Simulation summary

gas-phase protolysis Pt(CH3)2(cod) + PH3 → Pt(CH3)(PH2)(cod) + CH4, cod: 1,5-cyclooctadiene by ωB97X-D3(BJ) => transition-state entropy at 298 K and 1 bar (relative to the separated reactants, singlet path, step 2 of 2) -161.6 J/(mol K), zero-point contribution to the transition-state enthalpy (relative to the separated reactants, singlet path, step 2 of 2) 8.7 kJ/mol
gas-phase oxidative addition Pt(acac)2 + CH4 → PtH(acac)2(CH3), acac: acetylacetonate by ωB97X-D3(BJ) => transition-state entropy at 298 K and 1 bar (relative to the separated reactants, singlet path, step 1 of 2) -88.2 J/(mol K), zero-point contribution to the transition-state enthalpy (relative to the separated reactants, singlet path, step 1 of 2) -0.9 kJ/mol
oxidative addition Rh(CH2CHCH2)(CO)2(g) + SiH4(g) → RhH(CH2CHCH2)(SiH3)(CO)2(g) by ωB97X-D3(BJ) => transition-state entropy at 298 K and 1 bar (relative to the separated reactants, singlet path) -147.8 J/(mol K), zero-point contribution to the transition-state enthalpy (relative to the separated reactants, singlet path) 6.8 kJ/mol